Simulation summary

pristine surface of amorphous InGaZnO4, N atom (bonded to 2 C and Hf, and to Zn of the surface) of intact adsorbed HfCp(NMe2)3, adsorbed at a surface density of 0.86 × 10¹⁴ per cm² by r2SCAN on r2SCAN+rVV10 geometries (remark: one small patch, and a learned potential made the glass) -> Bader charge of N (ground state) -1.26 e, Bader charge of N (with the core hole, counting its charge) -1.19 e, adsorbate's gain of Bader electrons with the core hole (which overstates the charge transfer) 0.23
vacancy of O at the 180° domain wall on (11-20) in R3c LiNbO3, Y-wall geometry, charge state +2, defect at (0.875, 0.25, 0.625) in the paraelectric parent's rhombohedral setting, one defect per 82 Å² of wall area by r2SCAN+rVV10 (remark: not checked against measurements; uncorrected for its images' field, which can attract the wall) -> barrier for the wall to step through the defect (easier direction) 0.025 eV, barrier for the wall to step through the defect (harder direction) 0.058 eV, highest overall climb for the wall to pass the defect (easier direction) 0.357 eV, highest overall climb for the wall to pass the defect (harder direction) 0.398 eV
a free-standing (001) film of 6 cation layers cut from polar orthorhombic (Pca21) HfO2, polar axis c, 1×2 cell, with 2 × (OH⁻ added on the positive face and H⁺ added on the negative face), doped with 1 Ce for Hf per 52 Å² cell, dopants in the outermost cation layer at the polarization's negative face by r2SCAN on r2SCAN+rVV10 geometries (remark: not checked against measurements) -> solution energy (taking up fluorite CeO2 and giving off monoclinic HfO2) -0.511 eV per Ce
gaseous CHF2OCH3, name: difluoromethyl methyl ether by ωB97X-D3(BJ) -> zero-point energy 1.799 eV
N vacancy with added 2 F near the interface of Si3N4 on Si(001), 0.1 Å deep in Si, measured from interface 1 by HSE06 (remark: one site in one model; not checked against measurements) -> passivation reaction energy (negative if exothermic) exchanging atoms with F2 molecules (Fermi level at mid-gap of Si) -9.35 eV, passivation reaction energy (negative if exothermic) from 2 HF, releasing H2 (Fermi level at mid-gap of Si) -3.54 eV
Mo_Si in free-standing monolayer MoSi2N4 by rev-vdW-DF2 -> most stable charge with Fermi level in mid gap 0.00 e
perovskite polymorph of SrSnO3, (001) thin film at a biaxial misfit strain of +3%, Pnma symmetry, a ≤ b in pseudocubic notation, single-domain state at 0 K, mechanically clamped by r2SCAN+rVV10 with PBEsol's Born charges and ε∞ (remark: not checked against measurements) -> mean static permittivity 18.8, static permittivity normal to the film 15.5, static permittivity along a 20.5, static permittivity along b 20.5, static permittivity along c 15.5
tailed-C7 adsorbed on Mo(321), tailed-C7: a ring of six bare carbon atoms with a seventh on it by rev-vdW-DF2 (remark: this method missed its lab check) -> formation energy (against CH4(g) and H2(g)) 8.83 eV